Cleavage through a sheet of Se on Ru sites in the (0001) plane of hexagonal Ru (ruthenium metal) [P6_3/mmc, no. 194] (3.95 Se per nm² or 1 per 4 primitive cells of the plane, neutral cell, cut between atomic planes 2.13 Å apart) was studied in r2SCAN+rVV10 on r2SCAN geometries (remark: not checked against measurements), where its W_sep(with Se) − W_sep(pure) per Se atom for rigid cleavage equals -2.58 eV, its ideal cleavage strength (rigid separation, estimated at the opening where the r2SCAN stress peaks) equals 31.1 GPa and its relative change in cohesive strength vs. the pure crystal (estimated at the r2SCAN peak-stress separation) equals -26.1 %.